At the HSE06 level, a thin (010)-oriented layer of cadmium germanium nitride (about 14 Å thick (on the ordered crystal's own axes), with Hg for the outermost Cd) shows an electron affinity of 4.40 eV.
At the PBEsol level, MgZn₂N₂(11-20) surface [P-3m1, No. 164] (8.3 Å film) shows an electron affinity of 4.72 eV.
According to LDA, the (010) surface of InAl2N3 [Cc] (14.6 Å film) has an electron affinity of 4.07 eV.
According to rev-vdW-DF2, rhombohedral sodium azide(10-10) surface (7.4 Å film) has an electron affinity of 3.14 eV.
According to MS-PBEl, the (11-20) surface of MgHg3SeTe3 [R3m] (11.3 Å film) has an electron affinity of 4.37 eV.
According to HSE06, Cd₂ZnS₃(10-10) surface [P6₃mc, No. 186] (3.5 Å film) has an electron affinity of 3.18 eV.
According to LDA, the (101) surface of AlSb [P42/mnm] (11.3 Å film) has an electron affinity of 4.30 eV. In the lab, AlSb (zincblende, F-43m) shows an electron affinity of 3.64 eV (298 K).
According to HSEsol, GeSi₅C₂(11-20) surface [P3m1, No. 156] (6.7 Å film) (remark: doubtful: this k-mesh is coarse for a metal) has an electron affinity of 4.45 eV.